Crystal  Symmetry  System  Functional  Volume [Å³ per atom]
Mg3ZnO4  R-3m  -1.5% uniaxial strain along [0001]  PET-OMat-S (machine-learned potential)  10